BaInGaO4 in No. 74 was studied in DFT-r2SCAN, where its bulk modulus equals 129 GPa.
W2S2SeTe in No. 8 was studied in PET-OMat-S+D3(BJ) (machine-learned potential), where its bulk modulus equals 58 GPa.
Ba2Zr3O8 in C2/m was studied in DFT-r2SCAN, where its bulk modulus equals 109 GPa.
YBiO2I2 in No. 99 was studied in MACE-MPA-0+D3(BJ) (machine-learned potential), where its bulk modulus equals 37 GPa.
Mg4Zn3O7 in R3m was studied in MACE-MPA-0 (machine-learned potential), where its bulk modulus equals 161 GPa.
Within PET-MAD-S 1.6 (machine-learned potential), Pd6Cu6InSn2 in No. 12 is found to have a bulk modulus of 125 GPa.
Pt7ZnCu in No. 149 was studied in DFT-HSE06, where its bulk modulus equals 242 GPa.
Within PET-OMAD-S (machine-learned potential), Mg3ZnW4N8 in No. 12 is found to have a bulk modulus of 256 GPa.
Within DFT-PBEsol, ScInSi2O7 in No. 5 is found to have a bulk modulus of 164 GPa.
Within r2SCAN+D3(BJ), Mg2SeI2 in No. 164 is found to have a bulk modulus of 26 GPa.
Mg2Ag3PdZn2 in No. 69 was studied in DFT-PBEsol, where its bulk modulus equals 100 GPa.
Within PET-OMat-S (machine-learned potential), Ti2CoCu3Al2 in No. 6 is found to have a bulk modulus of 130 GPa.